At the PET-OMat-S (machine-learned potential) level, hexagonal Cu1 Ge1 Ni1 Sr1 in P63mc, #186 shows a bulk modulus of 61 GPa.
At the MACE-MPA-0 (machine-learned potential) level, orthorhombic Nb2 Pd3 Pt3 in Pmmm, #47 ((1,1) superlattice) shows a bulk modulus of 235 GPa.
At the PET-OMAD-S (machine-learned potential) level, orthorhombic In1 Nb4 Pd1 in Cmmm, #65 shows a bulk modulus of 154 GPa.
At the PET-OMat-S (machine-learned potential) level, monoclinic Co3 Fe3 Pt2 in P21/m, #11 ((2,2) superlattice) shows a bulk modulus of 202 GPa.
At the PET-OMAD-S+D3(BJ) (machine-learned potential) level, InBiTeSe in R3m (1 + 1 superlattice) shows a bulk modulus of 44 GPa.
At the PET-MAD-S 1.6 (machine-learned potential) level, PtAuIn3 in P2/c (2 + 2 superlattice) shows a bulk modulus of 70 GPa.
At the GGA-PBEsol level, hexagonal Cu2 In1 Sn1 in P-6m2, #187 ((1,1) superlattice) shows a bulk modulus of 92 GPa.
At the PET-OMAD-S (machine-learned potential) level, trigonal Al1 Au4 Ga1 Mg2 in P-3m1, #164 ((1,1) superlattice) shows a bulk modulus of 103 GPa.
According to MACE-MPA-0 (machine-learned potential), VPdIr4 in C2/m has a bulk modulus of 311 GPa.
At the PET-OMat-S (machine-learned potential) level, orthorhombic Mn1 Rh2 Y2 in Immm, #71 shows a bulk modulus of 87 GPa.
According to PET-MAD-S 1.6 (machine-learned potential), La2ZnCdSi2 in Pc (2 + 2 superlattice) has a bulk modulus of 66 GPa.
At the PET-MAD-S 1.6 (machine-learned potential) level, monoclinic Ge1 Mo2 Nb1 Si1 Zr1 in P21, #4 ((2,2) superlattice) shows a bulk modulus of 166 GPa.
At the PET-OMat-S (machine-learned potential) level, tetragonal Co2 Pt1 Ti1 in P4/mmm, #123 shows a bulk modulus of 187 GPa.
According to DFT-LDA, trigonal Al1 Bi1 Cs1 H1 in P3m1, #156 has a bulk modulus of 29 GPa.
At the HSE12s level, tetragonal Ag1 Mg2 Ru1 in P4/mmm, #123 shows a bulk modulus of 100 GPa.
According to HSE, tetragonal Cd2 Cs1 Rb1 Sb2 in P4mm, #99 has a bulk modulus of 18 GPa.
According to MACE-MPA-0 (machine-learned potential), tetragonal Fe3 Mn1 Zr4 in P4/mmm, #123 has a bulk modulus of 127 GPa.
According to PET-OMat-S (machine-learned potential), rhombohedral Ge2 Nb2 Ru3 in R3m, #160 has a bulk modulus of 204 GPa.
At the r²SCAN level, orthorhombic Al1 Cd1 Ga1 Ti1 in Pmm2, #25 ((2,2) superlattice) shows a bulk modulus of 105 GPa.
According to GGA-PBEsol, tetragonal Si1 Ti1 Zr1 in P4/nmm, #129 ((1,1) superlattice) has a bulk modulus of 124 GPa.
According to PET-OMat-S (machine-learned potential), orthorhombic Ag1 In4 Li1 Sn2 Sr2 in Amm2, #38 ((1,1) superlattice) has a bulk modulus of 35 GPa.
According to PET-OMat-S (machine-learned potential), Ti2Tc2NiPdAl2 in P-4m2 (1 + 1 superlattice) has a bulk modulus of 178 GPa.
According to MACE-MPA-0 (machine-learned potential), PtCo3 in Pm-3m has a bulk modulus of 216 GPa.
According to MACE-MPA-0 (machine-learned potential), tetragonal Ca1 Ge1 N1 in P4/nmm, #129 has a bulk modulus of 80 GPa.
At the SevenNet-0 (machine-learned potential) level, hexagonal Cr1 Ti5 in P-62m, #189 (remark: doubtful: it relaxed to a cell whose proportions differ from the given one's by over 8%) shows a bulk modulus of 125 GPa.
According to PET-OMat-S (machine-learned potential), Tl2Ag2SeS in P4mm (1 + 1 superlattice) has a bulk modulus of 24 GPa.
According to SevenNet-l3i5 (machine-learned potential), tetragonal F4 K1 Lu1 in P4/mmm, #123 has a bulk modulus of 69 GPa.
At the GGA-PBEsol level, cubic Ge1 Nb6 Sb1 in Pm-3, #200 ((1,1) superlattice) shows a bulk modulus of 187 GPa.
At the SevenNet-0 (machine-learned potential) level, rhombohedral Ag1 Au1 Cd1 Cu1 Sc4 in R-3m, #166 ((2,2) superlattice) shows a bulk modulus of 81 GPa.
According to PET-MAD-S 1.6 (machine-learned potential), tetragonal Nb1 Ru4 V1 Zn2 in P4/mmm, #123 ((1,1) superlattice) has a bulk modulus of 198 GPa.
According to EAM (force field), orthorhombic Au1 Co1 Cu1 Ni2 in Pmn21, #31 ((2,2) superlattice) has a bulk modulus of 128 GPa.
According to PET-OMat-S (machine-learned potential), trigonal Al1 Co1 Ni1 Ta1 in P3m1, #156 ((3,3) superlattice) has a bulk modulus of 195 GPa.